Simulation summary

| formula | space group | case | experiment | functional | remark | vacuum work function [eV] |
|---|---|---|---|---|---|---|
| Ir8Pd(001) surface | I4/mmm | 3.8 Å slab | - | r²SCAN | - | 5.71 |
| TaNb2W2Mo(100) surface | Cmmm | 9.6 Å slab | - | r²SCAN+SOC | - | 3.82 |
| Sr3Pt4Ge2(110) surface | C2/m | 7.9 Å slab | - | HSEsol | - | 3.21 |
| tetragonal SrNbO3(100) surface | - | 5.7 Å slab | - | r²SCAN | - | 2.79 |
| AuPb3(110) surface | I-42m | 8.5 Å slab | - | LDA | - | 4.03 |
| Sc4C2F3 | - | 2D sheet | - | r²SCAN-L | - | 3.67 |
| Ag3Al | - | (11-20)-oriented film, approximately 9 Å thick, with Au on the outermost Ag sites | - | LDA | - | 4.77 |
| Cu2Sb2S5 | C2/m | 2D sheet, 1 ML | - | optB88-vdW | - | 6.00 |
| InGaSeTe | - | Pb substituting for In in a sheet, 1 in 9 | - | r²SCAN+rVV10 | doubtful | 4.44 |
| Cu2PS4(101) surface | I-42m | 13.8 Å slab | - | r²SCAN+D3(BJ) | - | 5.85 |
| HfTi2Si2(101) surface | P4/mbm | 9.0 Å slab | - | HSE06 | - | 3.65 |
| MnBiO4(110) surface | I4_1/amd | 10.2 Å slab | - | GGA-PBEsol | - | 5.57 |
| PtCu4(001) surface | I4/m | 7.4 Å slab | - | GGA-PBEsol | doubtful: the k-mesh, or the interpolation on it, may be too coarse | 4.91 |
| Au2Ga2Sb(0001) surface | P6_3/mmc | 12.8 Å slab | - | LDA | - | 4.54 |
| RhPdBi4 | P4/mmm | (101) surface, 3.9 Å film | - | HSE12s | - | 4.36 |
| MgZr4Rh5(101) surface | P4/mmm | 12.7 Å slab | - | GGA-PBEsol | - | 3.69 |
| Rh3Ga2Al2 | R-3m | (0001) surface, 13.5 Å film | - | WC | - | 4.69 |
| Au4Ag3Sn2(001) surface | C2/m | 17.1 Å slab | - | GGA-PBEsol | - | 4.40 |
| IrSb | P63/mmc | (11-20) surface, 6.0 Å film | - | optPBE-vdW | - | 4.97 |
| HfTiCu(100) surface | P4/nmm | 7.6 Å slab | - | GGA-PBEsol | - | 3.60 |
| Al2Cu | - | (010)-oriented film, roughly 8 Å in thickness, a {110} face of the cubic parent, outermost copper substituted with cobalt | - | r²SCAN | - | 4.30 |
| Co | R-3m | (0001) surface, 6.7 Å film | Co (P63/mmc): work function = 5.2 eV (single crystal, (0001) face, angle-resolved photoemission) | r²SCAN | - | 4.58 |
| NaNiO2(010) surface | Pmmn | 11.3 Å slab | - | optB88-vdW | - | 3.96 |
| Ca4PdIn(001) surface | C2/c | 11.2 Å slab | - | vdW-DF2 | - | 2.11 |
| Pd3In2Sb(110) surface | Cmcm | 12.2 Å slab | - | r²SCAN | - | 4.46 |
| TiCu3Al2 | P63/mmc | (10-10) surface, 10.6 Å film | - | GGA-PBEsol | - | 4.45 |
| Cr2ZnC(11-20) surface | R-3m | 7.0 Å slab | - | GGA-PBEsol | - | 4.07 |
| VCr2Pt8(001) surface | Immm | 11.5 Å slab | - | HSE06 | - | 4.97 |
| SrMgPtGa2(100) surface | Imm2 | 4.4 Å slab | - | r²SCAN | - | 2.78 |
| Ta2RuFe3(10-10) surface | P6_3/mmc | 8.2 Å slab | - | HSE06 | - | 4.30 |
| Ta2Pd(110) surface | Fmmm | 13.8 Å slab | - | optB88-vdW | - | 4.53 |
| AuCoO2 | R-3m | (11-20) surface, 4.3 Å film | - | r²SCAN+rVV10 | - | 4.98 |